DFT results

PBEsol+DMFT predicts that a Mo_W center in VW₂CN₂ [No. 187] (1 in 8) has a largest long-lived d-shell local moment in the paramagnetic state of 0.145 Bohr magnetons and a max. d-shell μ_inst of 1.707 Bohr magnetons.

sX-LDA gives InAl₂P₂Sb [No. 119] a calculated band gap of 1.2 eV.

PBEsol predicts that the (100) surface of SnGe3 [C2] (10.4 Å film, hydrogen-capped) has a CBM depth below vacuum of 3.8 eV.

PBEsol gives Pt₂NiCu₅ [No. 160] a density of states within about 0.2 eV of the Fermi energy of 0.671 states/eV per atom, a spin polarization around the Fermi energy of -39.78 % and a highest spin magnetic moment among all atomic sites of 0.524 Bohr magnetons.